First-principles data

Formula & Case & Theory & Eckart-barrier tunneling enhancement factor at the highest saddle point at 100 °C & Eckart-barrier tunneling enhancement factor at the highest saddle point at 200 °C & Eckart-barrier tunneling enhancement factor at the highest saddle point at 300 °C & Eckart-barrier tunneling enhancement factor at the highest saddle point at 400 °C \\
\hline
the gas-phase silylation MoI4 + SiH4 → Mo(SiH3)I3 + HI & - & ωB97M-V//ωB97X-D3(BJ) & 1.2 & 1.1 & 1.1 & 1.1 \\
the gas-phase ligand exchange Pt(MeCp)(CH3)3 + SiH2I2 → Pt(MeCp)(CH3)2I + SiH2ICH3 & - & ωB97M-V//ωB97X-D3(BJ) & 1 & 1 & 1 & 1 \\
gas-phase reaction Hf(CH3O)3Cp + SiH(OSiH3)3 → Hf(Si(OSiH3)3)(CH3O)2Cp + CH3OH & second reactant: a molecular model of a hydride; surface modeled: silica & ωB97M-V//ωB97X-D3(BJ) & 1.5 & 1.3 & 1.2 & 1.1 \\
gas-phase reaction between SiHCl₃ and CF₃ yielding SiCl₃ and CHF₃ by abstraction & - & ωB97M-V//ωB97X-D3(BJ) & 2.2 & 1.7 & 1.4 & 1.3 \\
gas-phase ligand-exchange reaction TaI₅ + Al(C₂H₅)₃ → Ta(C₂H₅)I₄ + Al(C₂H₅)₂I & - & ωB97M-V//ωB97X-D3(BJ) & 1 & 1 & 1 & 1 \\
gas-phase ligand-exchange reaction AlCl₃ + SiH(CH₃)₃ → AlHCl₂ + SiCl(CH₃)₃ & - & ωB97M-V//ωB97X-D3(BJ) & 1 & 1 & 1 & 1 \\
gas-phase reaction Si(CH3)3(OCH3) + cyclo[OSiH2OSiH2] → Si(CH3)3(OSiH2OSiH2OCH3) & second reactant: a molecular model of a siloxane ring of two Si; surface modeled: silica & ωB97M-V//ωB97X-D3(BJ) & 1 & 1 & 1 & 1 \\
the gas-phase addition WOF4 + HI → W(OH)F4I & - & ωB97M-V//ωB97X-D3(BJ) & 2.5 & 1.7 & 1.4 & 1.3 \\
gas-phase oxidative-addition pathway from IrCl(CO)₂ + NH₃ to IrH(NH₂)Cl(CO)₂ & - & ωB97M-V//ωB97X-D3(BJ) & 2 & 1.5 & 1.4 & 1.2 \\
the gas-phase reaction MoOF4 + B(OH)(OSiH3)2 → MoO(OB(OSiH3)2)F3 + HF & second reactant: a molecular model of boron's hydroxyl; surface modeled: silica & ωB97M-V//ωB97X-D3(BJ) & 1.4 & 1.2 & 1.2 & 1.1 \\
the gas-phase reaction HfCpCl3 + Si(OH)2(OSiH3)2 → Hf(OSi(OH)(OSiH3)2)CpCl2 + HCl & second reactant: a molecular model of a geminal silanol; surface modeled: silica & ωB97M-V//ωB97X-D3(BJ) & 1 & 1 & 1 & 1 \\